HSE06 hybrid DFT gives low-density amorphous InGaZnO4 (mass density 5.53 g/cm³) containing an O_i defect (at a site where it rests at charge 0 as a peroxide ion, with O bonded to Zn at 2.05 Å, Zn at 2.05 Å, Zn at 2.35 Å, and O bonded to Zn at 2.14 Å, In at 2.20 Å, In at 2.26 Å) (remark: a learned potential made the glass; not checked against measurements, and a related check on crystals missed; a single hole may be bound too weakly; one site in one model) a charge-state transition level (0/1-) under the CBM of 0.79 eV, a charge-state transition level (1-/2-) under the CBM of 1.20 eV, a charge-state transition level (0/1-) referenced to the VBM of 1.77 eV and a charge-state transition level (1-/2-) referenced to the VBM of 1.36 eV. GGA-PBEsol predicts that an O interstitial defect in face-centered cubic rhodium (ground-state configuration along the migration path) (remark: this method missed its lab check) has an isotropic elastic dipole (positive for lattice expansion) of 21.1 eV.